Computed values

1. bare W(110), (cyclopentadienyl)tris(dimethylamido)zirconium adsorbed on a full inhibitor layer of aniline (bound by aniline → C6H6N* + ½ H2; 2.7 per nm²), less one molecule per cell,, 1.48 nm² cell: optB88-vdW//r2SCAN+rVV10 (remark: not checked against measurements) adsorption energy for molecular (undissociated) adsorption, negative if favorable -1.43 eV
2. amorphous HfO2 with 6.7 OH per nm², reaction O-H* + ZrCp(NMe2)3 → O-Zr(C5H5)(NMe2)2* + HNMe2 (ZrCp(NMe2)3 = (cyclopentadienyl)tris(dimethylamido)zirconium) at a full inhibitor layer of butanethiol (bound by BuSH + OH* → C4H9S* + H2O; 3.3 per nm²), 1.19 nm² cell: rev-vdW-DF2//r2SCAN+rVV10 (remark: not checked against measurements; a surface atom is drawn up, over an unknown barrier; from a constrained structure, not a true saddle; one patch of a glass that a learned potential made) saddle-point energy relative to the isolated reactants 0.95 eV, ΔE‡ (from the adsorbed state) 1.63 eV
3. amorphous SiO2 film surface with an areal OH density of 4.1/nm², reaction O-H* + HfCl4 → O-HfCl3* + HCl at a full inhibitor layer of benzoic acid (bound by PhCOOH + OH* → C7H5O2* + H2O; 3.4 per nm²), less one molecule per cell,, lateral cell area: 1.45 nm²: r2SCAN+rVV10 (remark: one patch of a glass that a learned potential made; the slab has a lower form) reacting H-Cl distance at the transition state 1.33 Å, reacting Hf-O distance at the transition state 2.03 Å, reacting O-H distance at the transition state 1.63 Å, reacting Hf-Cl distance at the transition state 2.83 Å
4. pristine (100) surface of TiN, reaction [C2H5O]* + Mo(cht)(CO)3 → [C2H5O]Mo(cht)(CO)2* + CO (Mo(cht)(CO)3 = tricarbonyl(cycloheptatriene)molybdenum) at a full inhibitor layer of ethanol (bound by EtOH → C2H5O* + ½ H2; 6.7 per nm²), less one molecule per cell,, lateral cell area: 1.78 nm²: r2SCAN+rVV10 (remark: not checked against measurements; a spectator ligand has slipped on or left its metal) reaction energy from the separated reactants to the adsorbed products 1.06 eV, overall reaction energy, separated reactants to separated products 1.67 eV
5. bare Cu(111), reaction Ru(tmm)(CO)3 → Ru(tmm)(CO)2* + CO* (Ru(tmm)(CO)3 = tricarbonyl(trimethylenemethane)ruthenium) at a full inhibitor layer of methanesulfonic acid (bound by MeSO3H → CH3SO3* + ½ H2; 5.4 per nm²), less one molecule per cell,, 1.48 nm² cell, gas at 10 Pa: transition-state theory on r2SCAN+rVV10 (remark: not checked against measurements; from a constrained structure, not a true saddle; the inhibitors move aside, over an unknown barrier; the product can fall back, so it assumes a further step that takes 1 s; the reference layer relaxed to a lower form; with estimated vibrations) common logarithm of the net per-site reaction rate in s⁻¹ at 150 °C, competition from other reactions ignored -17.2
6. bare Ru(0001), reaction [C7H5O2]* + Ru(EtCp)2 → EtCp* + [C7H5O2]Ru(EtCp)* (Ru(EtCp)2 = bis(ethylcyclopentadienyl)ruthenium) at a full inhibitor layer of benzoic acid (bound by PhCOOH → C7H5O2* + ½ H2; 1.9 per nm²), 1.57 nm² cell, gas at 10 Pa: transition-state theory on optB88-vdW//r2SCAN+rVV10 (remark: not checked against measurements; from a constrained structure, not a true saddle; its electronic state is in doubt; the final products' energy is unknown; with estimated vibrations) common logarithm of the net per-site reaction rate in s⁻¹ at 150 °C, competition from other reactions ignored -39.0, common logarithm of the net per-site reaction rate in s⁻¹ at 250 °C, competition from other reactions ignored -31.8, common logarithm of the net per-site reaction rate in s⁻¹ at 350 °C, competition from other reactions ignored -26.9